{"formula": "Ca2MnF6", "sg": "P-3m1", "xc": "r2SCAN+U", "absolute ratio of negative- to positive-Grüneisen mode contributions to thermal expansion at 300 K, calculated with r²SCAN+U [%]": 0.00}